Crystal & Symmetry & Theory & Remark & Result \\
\hline
hexagonal LaPtCd & #189 & DFT-r2SCAN & metallic, and in good metals electrons carry most of the heat & mean sound velocity (Debye average) 1.85 km s⁻¹; maximum speed of sound in any direction 3.57 km s⁻¹; minimum acoustic velocity v_min over all propagation directions 1.49 km s⁻¹; polycrystalline acoustic impedance 36.2 MRayl; κ_min (Cahill, 300 K) 0.44 W/m·K \\
rhombohedral SrIn2P2 & #166 & DFT-r2SCAN & - & effective mass of electrons 0.11 mₑ \\